{"formula": "Cs3K2Sr2Ta2O8F3", "sg": "P2_1/c, monoclinic", "xc": "PBE0", "enthalpy of formation [eV/atom]": -2.79}
{"formula": "Hf12Re5Os4Au5 intermetallic", "sg": "P4/mmm, tetragonal", "case": "(001) surface", "xc": "DFT (r2SCAN)", "remark": "on the second side of (001), next to Au", "Ea(H2O* dissociation, r2SCAN) [eV]": 1.22, "r2SCAN E_act for surface dissociation of H2O (gas-phase initial state) [eV]": 0.93, "r²SCAN co-adsorption energy of adjacent H2O fragments [eV]": 0.32, "TS energy for H2O bond scission calculated with the r2SCAN meta-GGA [eV]": 0.93}
{"formula": "CsMgTeF", "sg": "P-42m", "xc": "r²SCAN+rVV10", "enthalpy of formation [eV/atom]": -2.03}
{"formula": "BaTiTeO6", "sg": "Pnma", "xc": "DFT (r2SCAN)", "density [g/cm³]": 5.76, "formation energy ΔEcp relative to the most competing phases [meV atom⁻¹]": 45, "cohesive energy [eV/atom]": 5.30}
{"formula": "Gd2TiO5 (gadolinium titanium oxide)", "sg": "P2_1/c, monoclinic", "xc": "HSE06, of the electrons alone, at long wavelengths", "Δn": 0.114, "n": 1.945}
{"formula": "Lu11AgTa4O28 (lutetium silver tantalum oxide)", "sg": "P1, triclinic", "case": "ISPIN = 1", "xc": "r²SCANh", "computed electronic band gap [eV]": 1.92}
{"formula": "Heusler Ru2TaGa (100) surface", "xc": "r²SCAN+rVV10", "work function φ [eV]": 3.67}
{"formula": "La2RuRhGe2 (lanthanum ruthenium rhodium germanide)", "sg": "P-4m2, tetragonal", "xc": "DFT-PBEsol", "modulus of rigidity (G) [GPa]": 39, "tensile modulus [GPa]": 102}
{"formula": "CrZr15O7N17", "sg": "P1", "xc": "DFT (r2SCAN)", "modulus of rigidity (G) [GPa]": 96, "tensile modulus [GPa]": 247}
{"formula": "GaAl4As3P2", "sg": "P2_1, monoclinic", "case": "point defect Ge_As", "xc": "the study of a defect (r²SCAN, against HSE06's band edges)", "ΔEf of the defect at midgap under optimal growth conditions for its formation [eV]": 0.61}
{"formula": "CsIn2GaSb2Te2", "sg": "I-4m2", "xc": "r²SCAN+rVV10", "volume per atom [A^3/atom]": 35.6}
{"formula": "hexagonal La2O2S", "xc": "G0W0@r²SCAN", "computed fundamental band gap from G₀W₀ [eV]": 4.68}
{"formula": "Ti4Al2C3 (titanium aluminum carbide)", "sg": "P-3m1, trigonal", "xc": "DFT (r2SCAN)", "bulk modulus K [GPa]": 161}
{"formula": "Zn3BeTe4", "sg": "Pmn21", "xc": "r²SCAN+rVV10", "net spin moment [μB/atom]": 0.00}
{"formula": "MgSnN2 (magnesium tin nitride)", "sg": "Pna2_1, orthorhombic", "xc": "r²SCAN+rVV10", "modulus of rigidity (G) [GPa]": 66, "tensile modulus [GPa]": 170}
{"formula": "MgHfZr4N6", "sg": "P-3m1", "xc": "DFT (r2SCAN)", "bulk modulus K [GPa]": 235}
{"formula": "Ti5Sn2B8 (titanium tin boride)", "sg": "P-3m1, trigonal", "xc": "DFT (r2SCAN)", "volume per atom [A^3/atom]": 11.0}
{"formula": "Pd5AgSe (palladium silver selenide)", "sg": "P4/mmm, tetragonal", "xc": "DFT (r2SCAN)", "enthalpy of formation [eV/atom]": -0.14}
{"formula": "Fe2RuAl2Si3 (iron ruthenium aluminum silicide)", "sg": "P-1, triclinic", "case": "(10-1) surface", "xc": "DFT (r2SCAN)", "surface energy γ [J/m²]": 1.76}
{"formula": "K2Ba5S2 (potassium barium sulfide)", "sg": "P-3m1, trigonal", "xc": "r²SCAN+rVV10", "net spin moment [μB/atom]": 0.14}
{"formula": "CuAl2PN4 (101) surface", "sg": "I-42m, tetragonal", "xc": "r²SCAN+rVV10", "remark": "may be polar", "surface energy γ [J/m²]": 2.80}
{"formula": "Ta3NbMn4Co8Sb8", "sg": "R3m, rhombohedral", "xc": "DFT (r2SCAN)", "computed electronic band gap [eV]": 0.00}
{"formula": "Ag2Ru2O7 (silver ruthenium oxide)", "sg": "Fd-3m, cubic", "case": "(331) surface", "xc": "DFT (r2SCAN)", "surface energy γ [J/m²]": 1.07}
{"formula": "LiHg10Zn6RuO18", "sg": "P1, triclinic", "xc": "hybrid DFT (HSE06)", "computed electronic band gap [eV]": 2.14}
{"formula": "MgTiGaB3 (magnesium titanium gallium boride)", "sg": "P-3m1, trigonal", "xc": "a learned potential, on slabs that it relaxed and DFT didn't", "mean surface energy γ of the equilibrium morphology (slabs relaxed by ML force field, not by DFT) [J/m²]": 1.68, "relative area of the predominant {hkl} family on the equilibrium crystal shape (ECS), from MLIP-optimized slabs without DFT reoptimization [%]": 49, "flatness of the Wulff construction from slabs optimized with a machine-learned interatomic potential and not with DFT": 2.23, "equilibrium crystal shape (ECS) elongation from MLFF-relaxed slabs without DFT relaxation": 1, "equilibrium morphology sphericity (slabs optimised by ML potential, not by DFT)": 0.83}
{"formula": "Ni3Pt2Ga10 intermetallic", "sg": "R-3m, rhombohedral", "xc": "DFT (r2SCAN)", "volume per atom [A^3/atom]": 15.8}
{"formula": "ScTaO4 (scandium tantalum oxide)", "sg": "P2_1/c, monoclinic", "xc": "r²SCAN+rVV10", "electron density-of-states effective mass [m₀]": 1.10, "hole DOS mass [m₀]": 2.38, "minimum interband spacing to the next-higher band over near-edge electron states [eV]": 0.53, "effective electron mass mn* in the direction of lowest mass [m₀]": 0.36, "effective electron mass mn* in the direction of largest mass [m₀]": 5.88, "abs(Ec↑ − Ec↓) [eV]": 0.00}
{"formula": "α-Gd2Si2O7", "xc": "r²SCAN+U, at the ground state's structure", "estimated depth of the Ce³⁺ 5d level below the conduction band edge [eV]": 0.49}
{"formula": "AgInS2 (silver indium sulfide)", "sg": "R-3m, rhombohedral", "expt.": "AgInS2 (laforetite, I-42d): density = 4.92 g/cm³ (given as specific gravity)", "xc": "DFT (r2SCAN)", "density [g/cm³]": 5.97, "formation energy ΔEcp relative to the most competing phases [meV atom⁻¹]": 44, "cohesive energy [eV/atom]": 3.33}
{"formula": "Ca2Hf3S8 (calcium hafnium sulfide)", "sg": "Pbam, orthorhombic", "xc": "a learned potential, on slabs that it relaxed and DFT didn't", "mean surface energy γ of the equilibrium morphology (slabs relaxed by ML force field, not by DFT) [J/m²]": 0.67, "relative area of the predominant {hkl} family on the equilibrium crystal shape (ECS), from MLIP-optimized slabs without DFT reoptimization [%]": 27, "flatness of the Wulff construction from slabs optimized with a machine-learned interatomic potential and not with DFT": 1.03, "equilibrium crystal shape (ECS) elongation from MLFF-relaxed slabs without DFT relaxation": 1.01, "equilibrium morphology sphericity (slabs optimised by ML potential, not by DFT)": 0.89}
{"formula": "ScSb3Te6", "sg": "R-3m", "xc": "hybrid DFT (HSE06)", "computed electronic band gap [eV]": 0.98}
{"formula": "Sr3Bi4O9 (strontium bismuth oxide)", "sg": "P2_1/m, monoclinic", "xc": "r²SCAN+rVV10", "remark": "with most of the surface rearranged", "area fraction of the dominant facet family in the Wulff shape [%]": 39, "flatness of the Wulff polyhedron": 1.31, "equilibrium morphology sphericity": 0.84}